Computed values

transition-state theory on HSE06-D3(BJ)//r2SCAN+rVV10 run on clean Si(001)-2×1 at an in-plane strain of +3.0%, reaction As (adatom) + Si (top layer) → As (top layer) + Si (adatom) (an adatom's exchange into the top layer), A = 2.51 nm² per surface cell (remark: not checked against measurements; a bare dimer is flat rather than buckled in some state; a structure isn't fully relaxed; its electronic state is in doubt; on this stretched face a flat dimer may be lower) finished: base-10 logarithm of the barrier-crossing rate constant in s⁻¹ at 400 °C = 4.8, base-10 logarithm of the barrier-crossing rate constant in s⁻¹ at 600 °C = 6.7, base-10 logarithm of the barrier-crossing rate constant in s⁻¹ at 800 °C = 7.9, base-10 logarithm of the barrier-crossing rate constant in s⁻¹ at 1000 °C = 8.7
transition-state theory on optB88-vdW//r2SCAN+rVV10 run on TiN(111), with a full layer of F in the places of the next N, reaction F* + SiMe3(NMe2) → NMe2* + SiMe3F (SiMe3(NMe2) = (dimethylamino)trimethylsilane), 0.93 nm² cell, gas at 10 Pa (remark: r2SCAN+rVV10 missed its lab check on sticking probabilities; a higher saddle may lie on the way; a structure isn't fully relaxed) finished: Arrhenius activation energy referenced to the adsorbed state at 250 °C = 3.06 eV, log10 k_fwd (k_fwd in s⁻¹, adsorbed reactant) at 250 °C = -20.6, log10 of the reaction probability per surface collision at 250 °C = -32.2
r2SCAN run on amorphous In-Zn-O (In:Zn = 1:1) containing one interstitial O2 molecule, charge -1, as a superoxide ion, with O bonded to In at 2.27 Å, and O bonded to Zn at 2.13 Å, Zn at 2.19 Å (remark: a learned potential made the glass) finished: bond length d(O-O) = 1.321 angstrom, harmonic wavenumber of the highest localised defect vibration (host immobilised) = 1177 1/cm, Bader charge averaged over those O atoms = -0.41 e
PBEsol ΔSCF on r2SCAN+rVV10 geometries run on pristine monoclinic HfO2(-111), surface O atom (bonded to 2 Hf, and to Zn of the adsorbate; level with the adsorbate-free surface's top heavy atom) beside intact adsorbed ZnEt2, surface concentration Γ = 0.76 nm⁻² (remark: its lab check passed, but had no case like this) finished: O 1s binding energy (referenced to the vacuum level of the adsorbate-free surface, calibrated to one measured line) = 534.80 eV, O 1s chemical shift referenced to the substrate's own O 1s line = -0.85 eV
r2SCAN+rVV10 run on free-standing (011) slab of polar orthorhombic (Pca21) ZrO2 with 4 cation layers, spontaneous polarization along c, positive termination gains 1 F⁻ and negative termination has 1 O swapped for F, both per 38 Å² (remark: not checked against measurements) finished: projection of the mid-slab polar displacement onto its bulk direction, normalized by the bulk magnitude = 93 %, mid-film cation–anion polar displacement (in-plane magnitude) = 0.219 angstrom, cation off-centering with respect to the anion sublattice in the middle of the film, toward the positive face = 0.163 angstrom
r2SCAN+rVV10 run on short-circuited Ru(0001)/Hf0.5Zr0.5O2(111)/Ru(0001) capacitor with a polar Pca2_1 film, 6 cation planes thick, ordered alloy, hcp Ru strained to fit the film, abrupt single-domain model, polarization counted from cubic fluorite, polarized from bottom to top, with one added H atom just above cation plane 5 from the bottom (by its place in the cubic fluorite), one per 45 Å², neutral cell (remark: not checked against measurements) finished: distance from the added H to the nearest O (after relaxation) = 0.97 Å, distance from the added H to the nearest Hf (after relaxation) = 2.49 Å
r2SCAN-D4//ωB97X-D3(BJ) run on Cl⁻ formation from gaseous GaH2Cl by electron-induced ion-pair dissociation, leaving GaH2⁺ (remark: not checked against measurements) finished: reaction threshold energy from thermochemistry at 0 K = 8.13 eV
r2SCAN on HSE06 geometries run on 4H-SiC, F–B complex (F_C–B_C), 4H, q = +1, S = 1/2, C(k)–C(k) sites, approx. C1 symmetry (remark: this charge is never the stable one) finished: total boron spin population = 0.01 electrons, total carbon spin population = 0.19 electrons, total fluorine spin population = 0.11 electrons, total silicon spin population = 0.68 electrons